Computed values

Q: What does HSE06 (partly with r²SCAN force constants) + T-matrix and Boltzmann transport give for As on N's site in wurtzite InN (space group P63mc) (neutral, 1e20 defects/cm³) (remark: the same calculation in r2SCAN missed its lab check)?
A: The mean phonon-defect scattering rate (0.5 THz) is 0.019 ns⁻¹, the mean phonon-defect scattering rate (1 THz) is 0.53 ns⁻¹, the mean phonon-defect scattering rate (1.5 THz) is 7.9 ns⁻¹, the mean phonon-defect scattering rate (2 THz) is 130 ns⁻¹, the mean phonon-defect scattering rate (3 THz) is 55 ns⁻¹ and the mean phonon-defect scattering rate (4 THz) is 49 ns⁻¹.

Task: estimate the r²SCAN + T-matrix and Boltzmann transport result for Sc at the C position in 4H-silicon carbide (4H polytype, hexagonal (h) C site, charge +3, 2 unpaired electrons, Sc relaxed off the site, like an interstitial beside a vacancy, no free-carrier scattering, 1e20 defects/cm³) (remark: this method missed its lab check on dopants that give free carriers; the defect's scattering is probably a little low; leaves out scattering by the defect's spin or reorientation).
Answer: mean phonon-defect scattering rate (2 THz) 1.1 ns⁻¹, mean phonon-defect scattering rate (3 THz) 9.0 ns⁻¹, mean phonon-defect scattering rate (4 THz) 100 ns⁻¹, mean phonon-defect scattering rate (6 THz) 150 ns⁻¹, mean phonon-defect scattering rate (8 THz) 220 ns⁻¹ and mean phonon-defect scattering rate (12 THz) 220 ns⁻¹

Task: estimate the PBEsol (partly with r²SCAN force constants) + T-matrix and Boltzmann transport result for a Te substitutional in diamond-cubic germanium (charge +1, 1 unpaired electron, no free-carrier scattering, 1e20 defects/cm³) (remark: the same calculation in r2SCAN missed its lab check on dopants that give free carriers; leaves out scattering by the defect's spin or reorientation; from a small supercell, whose images affect the defect strongly; the host's gap nearly or wholly closes in this functional).
Answer: mean phonon-defect scattering rate (0.5 THz) 0.049 ns⁻¹, mean phonon-defect scattering rate (1 THz) 1.0 ns⁻¹, mean phonon-defect scattering rate (1.5 THz) 16 ns⁻¹, mean phonon-defect scattering rate (2 THz) 52 ns⁻¹, mean phonon-defect scattering rate (3 THz) 33 ns⁻¹ and mean phonon-defect scattering rate (4 THz) 35 ns⁻¹

Q: What does r²SCAN + T-matrix and Boltzmann transport give for Pb at the Zn position in zincite (zinc(II) oxide) (neutral, 1e20 defects/cm³) (remark: this method missed its lab check)?
A: The mean phonon-defect scattering rate (1.5 THz) is 230 ns⁻¹, the mean phonon-defect scattering rate (2 THz) is 48 ns⁻¹, the mean phonon-defect scattering rate (3 THz) is 52 ns⁻¹ and the mean phonon-defect scattering rate (4 THz) is 50 ns⁻¹.